Simulation summary

r2SCAN+U run on BeNiAl4O8 (R-3m), (10-11) surface (remark: may be polar) finished: E_surf = 2.14 J m⁻²
r²SCAN run on (010) ordered NaAgGa₀.₂₅Al₁.₇₅O₄ surface (P1, triclinic) finished: E_surf = 1.29 J m⁻²
r²SCAN run on (001) Cs₆Cu₃FeTa₂Se₄S₈ surface (Fddd, orthorhombic) finished: E_surf = 0.12 J m⁻²
r²SCAN run on (011) aragonite CaCO₃ surface (Pnma, orthorhombic) finished: E_surf = 0.56 J m⁻²; vs lab value: CaCO3 (R-3c): surface energy = 0.23 J/m² (single crystal, solid-vapour)